Pt2CuAl3 (P-4m2), Sn(Al) (next to 4 Pt), 1 out of 12
functional: r²SCAN+rVV10
near-Fermi-level density of states (DOS, window half-width ≈ 0.4 eV): 0.376 states/eV per atom

Ag4In5 (C2/m), (100) surface, 10.0 Å film
functional: PET-OMat-S (machine-learned potential)
specific surface energy: 0.45 J m-2

Pt2Pd4B (Fddd), neutral v(Pd), supercell of 28 atoms
functional: DFT-PBEsol
near-Fermi-level density of states (DOS, window half-width ≈ 0.4 eV): 0.964 states/eV per atom

Nb2W2Mo3 (C2/m), (100) face, thickness t = 9.9 Å
functional: DFT-HSE06
near-Fermi-level density of states (DOS, window half-width ≈ 0.2 eV): 0.577 states/eV per atom

ordered Cd0.5Hg0.25Zn0.25S (P1), neutral F(i), supercell size: 32 atoms, reference: pure elements
functional: MS1
remark: doubtful: it includes the strain energy of another functional's geometry
formation energy E_f: -1.09 eV

CaZnPH (P63mc), (11-20) face, thickness t = 6.0 Å
functional: DFT-PBEsol
ionisation energy: 4.25 eV

InGaS2Se (Cm), (010) face, thickness t = 7.6 Å
functional: TM
remark: doubtful: it includes the strain energy of another functional's geometry
specific surface energy: 0.33 J m-2

ordered ZnS0.375Te0.625 (Pm), neutral v(S) (site 3 of 3), supercell size: 32 atoms, reference: pure elements
functional: DFT-HSE06
remark: doubtful: it includes the strain energy of another functional's geometry
formation energy E_f: 3.79 eV

CaC2-type barium dioxide, (100) face, thickness t = 3.8 Å
functional: GLLB-SC
calculated smallest valence-to-conduction band gap at the same k-point: 6.117 eV

Ca5Au2 (C2/c), (001) face, thickness t = 7.6 Å
functional: DFT-PBEsol
electron work function: 2.89 eV

Sc3SiSe (P21/m)
functional: DFT (LDA)
near-Fermi-level density of states (DOS, window half-width ≈ 0.2 eV): 1.083 states/eV per atom

Ru5PdGa6 (C2/m)
functional: DFT-HSE06
near-Fermi-level density of states (DOS, window half-width ≈ 0.4 eV): 0.311 states/eV per atom

AlSe (aluminium monoselenide) (P63mc), freestanding sheet, 4-layer-thick film
functional: BLYP+D3(BJ)
calculated smallest valence-to-conduction band gap at the same k-point: 2.176 eV

Nb2AlC MAX phase, Br(C), 1 out of 8
functional: AM05
remark: doubtful: it includes the strain energy of another functional's geometry
substitution energy: 5.69 eV

ordered In0.75Ga0.25As (Pm-3m)
functional: MACE-MPA-0 (machine-learned potential)
bulk modulus: 66 GPa

ordered CdS0.5Se0.5 (Pmmn), (010) face, thickness t = 11.0 Å
functional: DFT-HSE06
E_vac − E_CBM: 4.63 eV

NaHoS2 (R-3m)
functional: TASK
remark: not the ground state
largest local magnetic moment (spin contribution): 3.793 μB

D019 WIr3 (P63/mmc), Cr(W), 1 out of 6
functional: DFT-r2SCAN
near-Fermi-level density of states (DOS, window half-width ≈ 0.4 eV): 0.609 states/eV per atom
cell spin magnetic moment: 0.001 μB
largest local magnetic moment (spin contribution): 0.002 μB

ordered ZnSe0.75Te0.25 (Pmm2), Br(Te), 1 out of 4
functional: rVV10
substitution energy: -0.08 eV

CaV2O6 (calcium metavanadate) (C2/m), Ge(O) (site 3 of 3), 1 out of 18
functional: SCAN
cell spin magnetic moment: 4 μB

MnCoGa (I4mm), (110) surface, 4.2 Å film
functional: PET-OMat-S (machine-learned potential)
specific surface energy: 1.39 J m-2

MgSi2O5 (Cmcm), (001) face, thickness t = 9.6 Å
functional: DFT-PBEsol
ionisation energy: 7.38 eV

Ba2Sr3InGa5 (P-6m2)
functional: DFT-r2SCAN
lattice constant a: 5.905 angstrom
lattice constant c: 10.74 angstrom

IrF4 (iridium(IV) fluoride) (Fdd2)
functional: DFT-r2SCAN
total magnetic moment per atom: 0.20 μ_B/atom